* Ta4WMo (space group P4/mmm): PET-MAD-S 1.6 (machine-learned potential) ΔHf -0.12 eV per atom
* HfZrCO (space group P4/mmm): OFR2 ΔHf -1.79 eV per atom
* HfWVN3 (space group Imm2): GGA-PBEsol ΔHf -1.00 eV per atom
* Sb4Se4I3Cl (space group Cm): r2SCAN+rVV10+SOC (remark: doubtful: it includes the strain energy of another functional's geometry) ΔHf -0.48 eV per atom
* Ni2AgAl3 (space group P4/mmm): HSE (remark: doubtful: it includes the strain energy of another functional's geometry) ΔHf -0.51 eV per atom
* BaPbF2Br2 (space group P4mm): PET-MAD-S 1.6 (machine-learned potential) ΔHf -2.72 eV per atom
* Mg4RhPd (space group P4/mmm): HSE ΔHf -0.57 eV per atom
* CuInSn (space group P4_2/mmc): optB86b-vdW ΔHf -0.01 eV per atom